{"formula": "Li6AsSb", "sg": "P-6m2", "xc": "r2SCAN meta-GGA", "effective mass of electrons [m₀]": 0.29}
{"formula": "Ag2CdSiSe4", "sg": "I-42m", "xc": "DFT (PBEsol)", "effective mass of electrons [m₀]": 0.06}
{"formula": "Ga4AlBN6", "sg": "R3", "xc": "r2SCAN+D4", "effective mass of electrons [m₀]": 0.27}
{"formula": "CdLuAsS", "sg": "R3m", "xc": "AM05", "effective mass of electrons [m₀]": 0.20}
{"formula": "NaLiCd2I6", "sg": "Cm", "xc": "r2SCAN+D3(BJ)", "effective mass of electrons [m₀]": 0.33}
{"formula": "Mg2HgI6", "sg": "C2/m", "xc": "r2SCAN+rVV10", "effective mass of electrons [m₀]": 1.10}
{"formula": "SrTiF6", "sg": "R-3", "xc": "r2SCAN meta-GGA", "remark": "doubtful", "effective mass of electrons [m₀]": 5.64}
{"formula": "KAgZn3S2O2", "sg": "Cm", "xc": "r2SCAN+rVV10", "effective mass of electrons [m₀]": 0.23}